{"formula": "Al substituting for Hf at the 180° domain wall on (100) in ferroelectric orthorhombic (Pca2_1) HfO2", "case": "tetragonal mode preserved across the wall, polar layers in registry, charge state -1, defect at (0.5, 0, 0.5) in the nonpolar parent cell, one defect per 51 Å² of wall, wall motion with O remaining inside its cation tetrahedron", "xc": "LDA on r2SCAN+rVV10 geometries", "remark": "not checked against measurements; depends on the cell's width", "intrinsic domain-wall motion barrier (no defect) for the same wall area [eV]": 0.316}
{"formula": "La in place of Hf at the 180° domain wall on (010) in polar orthorhombic (Pca21) Hf0.5Zr0.5O2", "case": "with the tetragonal pattern reversed and the polar layers in register, which is locally Pbca, cations ordered in planes that alternate along c, charge -1, defect at (0, 0, 0) of the non-polar parent's cell, one defect per 53 Å² of wall, wall moving with oxygen crossing the cation plane", "xc": "r2SCAN on r2SCAN+rVV10 geometries", "remark": "not checked against measurements", "intrinsic domain-wall motion barrier (no defect) for the same wall area [eV]": 0.774}